Simulation summary

compound, space group, case, theory, remark, result, expt.
Ca2TeF2, I4/mmm, -, HLE17, -, hole mass (harmonic mean over directions) 0.617 m_e, -
K2NaI2Br, Immm, -, MS2, doubtful: it includes the strain energy of another functional's geometry, formation energy -1.67 eV/atom, -
Ta2V3W, R-3m, -, DFT-PBEsol, -, "elastic constant C33 362.9 GPa; elastic constant C44 94.24 GPa; Drude plasma energy (mean over directions) 3.360 eV; Drude plasma energy (in the basal plane) 3.138 eV; Drude plasma energy (along c) 3.766 eV; resistivity times mean free path, ρλ (mean over directions) 21.95 10⁻¹⁶ Ω m²", -
In4NSb2As, Pm, -, DFT-r2SCAN, -, mean distance from Sb to its 4 nearest neighbours 2.815 Å; mean distance from As to its 4 nearest neighbours 2.639 Å, -
strontium nitride hydride, P-3m1, in the Ba2NH lattice, DD-r²SCANH, -, theoretical band gap 2.95 eV, -
BaMgZn2Ga2, P-3m1, -, OFR2, -, formation energy -0.33 eV/atom, -
Co2Si3, P-3m1, -, PET-OMat-S (machine-learned potential), -, volume 12.0 Å³/atom, -
BaFe2PAs, I4mm, "uniaxially strained by +1.5% along [100], zero transverse strain", DFT-r2SCAN, -, lowest optical phonon at the zone centre (negative if imaginary) 92.28 cm⁻¹, -
wolframite-type scandium orthotantalate, -, uniaxially strained by +1% along [100], r²SCAN+D3(BJ), -, static dielectric constant 21.9, -
SnHg3Se2Te2, Fmm2, in the SnPb3Se2Te2 lattice, DFT-PBEsol, -, lowest optical phonon at the zone centre (negative if imaginary) -38.11 cm⁻¹, -
Co2STe, P-4m2, -, DFT-r2SCAN, without LO-TO splitting, highest zone-center phonon frequency 486 cm-1, -
Mg2Zn4S3Te3, P3m1, -, DFT-PBEsol, -, formation energy -0.70 eV/atom, -
ReO3-type CaHfF6, -, -, DFT-PBEsol, -, lowest optical phonon at the zone centre (negative if imaginary) 29.84 cm⁻¹; mean electronic relative permittivity 1.961; long-wavelength refractive index (mean over directions) 1.400; birefringence (extraordinary less ordinary index) 0.000, -
NaLiCdO2, C2/m, "under biaxial strain of +2.25% in the (001) plane, other dimensions fixed", MACE-MPA-0 (machine-learned potential), -, "energy relative to the unstrained cell 6.451 meV/atom; mean in-plane stress, positive in tension 3.160 GPa", -
InAlTe2, R-3m, -, HSE12s, -, density of states within about 0.2 eV of the Fermi level 0.216 states/eV per atom; mean Fermi velocity 7.680 10⁵ m/s, -
GeSi4C, Cm, -, DFT-r2SCAN, -, formation energy 0.19 eV/atom, -
In3GaSe4, Cmcm, -, SevenNet-0 (machine-learned potential), -, formation energy -0.49 eV/atom, -
Ba3Pd3Zn3CdSi2, Cm, -, DFT-HSE06, -, density of states within about 0.4 eV of the Fermi level 0.427 states/eV per atom, -
TiY3N4, Pm, -, DFT-r2SCAN, -, density 4.892 g/cm³; mean distance to the nearest neighbour 2.123 Å; lattice constant a 4.892 Å; lattice constant b 3.892 Å; lattice constant c 6.609 Å; β of the conventional cell 90.00 °, -
SrCdSn2O6, R3, -, vdW-DF2, -, formation energy -2.02 eV/atom, -
RbLiTe, P-6m2, -, DFT-PBEsol, without LO-TO splitting, highest zone-center phonon frequency 339 cm-1, -
SrCa2S3, P-3m1, -, GAM, -, lowest optical phonon at the zone centre (negative if imaginary) 95.34 cm⁻¹; mean electronic relative permittivity 4.461; long-wavelength refractive index (mean over directions) 2.112; birefringence (extraordinary less ordinary index) 0.002, -
AlPO4, P21, +2.4% biaxial strain in the (001) plane, DFT-HSE06, -, longest distance from Al to its first shell of neighbours 1.736 Å; strain normal to the (001) plane -0.616 %, -
Zn4STe3, P3m1, -, DFT-PBEsol, -, mean electron effective mass 0.12 m_e, -
B3N2P, C222, -, DFT-PBEsol, -, lowest optical phonon at the zone centre (negative if imaginary) 358.5 cm⁻¹, -
CaSn2S3, P-3m1, in the CaSn2Se3 lattice, DFT-PBEsol, -, lowest optical phonon at the zone centre (negative if imaginary) -46.38 cm⁻¹, -
Fr4BiAsSb4, Fmm2, -, DFT-HSE06, -, mean electron effective mass 1.45 m_e, -
MoFe5, C2/m, -, DFT-PBEsol, -, density 8.918 g/cm³; mean distance to the nearest neighbour 2.448 Å; lattice constant a 8.962 Å; lattice constant b 2.890 Å; lattice constant c 5.691 Å; β of the conventional cell 108.6 °, -
Cs2YLuS4, P-3m1, -, r²SCAN+D3(BJ)-ATM, -, static dielectric constant 11.2, -
CdMgSSe, Cm, -, PET-OMat-S (machine-learned potential), -, lowest optical phonon at the zone centre (negative if imaginary) 38.51 cm⁻¹, -
InAlAsSb, P3m1, -, DFT-PBEsol, without LO-TO splitting, highest zone-center phonon frequency 340 cm-1, -
yttrium nickel borocarbide, I4/mmm, "biaxial ε_∥ = +1.2%, (100) plane", DFT-r2SCAN, -, lattice constant c 10.54 Å; density 6.111 g/cm³; mean distance to the nearest neighbour 1.857 Å; shortest distance from Y to its first shell of neighbours 2.488 Å; longest distance from Y to its first shell of neighbours 2.488 Å; strain normal to the (100) plane -1.220 %, "unstrained YNi2B2C (I4/mmm): a = 3.527, c = 10.553 Å (100 K)"